Simulation summary

DFT (PBE) run on MoP (P-6m2) finished: D(E) averaged from about 0.2 eV below to about 0.2 eV above EF = 0.414 states/eV per atom, average vF = 5.919 10⁵ m/s